Simulation summary

| Crystal | Functional | Remark | Result |
|---|---|---|---|
| amorphous Ge20Sb13Te67 | r2SCAN+rVV10 | a learned potential made the glass | harmonic cV at 500 K 0.213 J g⁻¹ K⁻¹; harmonic cV at 600 K 0.214 J g⁻¹ K⁻¹ |
| melt-quenched amorphous (SnO2)0.571(GeO2)0.33(In2O3)0.099 | r2SCAN+rVV10 | a learned potential made the glass | harmonic cV at 100 K 0.167 J g⁻¹ K⁻¹; harmonic cV at 150 K 0.248 J g⁻¹ K⁻¹; harmonic cV at 200 K 0.313 J g⁻¹ K⁻¹; harmonic cV at 250 K 0.362 J g⁻¹ K⁻¹; harmonic cV at room temperature 0.399 J g⁻¹ K⁻¹; harmonic cV at 400 K 0.448 J g⁻¹ K⁻¹ |
| melt-quenched amorphous Ge13Sb46Se41 | r2SCAN+rVV10 | a learned potential made the glass | harmonic cV at 100 K 0.194 J g⁻¹ K⁻¹; harmonic cV at 150 K 0.223 J g⁻¹ K⁻¹; harmonic cV at 200 K 0.235 J g⁻¹ K⁻¹; harmonic cV at 250 K 0.242 J g⁻¹ K⁻¹; harmonic cV at room temperature 0.246 J g⁻¹ K⁻¹; harmonic cV at 400 K 0.250 J g⁻¹ K⁻¹ |
| melt-quenched amorphous Ge24Sb8Te18S50 | r2SCAN+rVV10 | a learned potential made the glass | harmonic cV at 500 K 0.364 J g⁻¹ K⁻¹; harmonic cV at 600 K 0.368 J g⁻¹ K⁻¹ |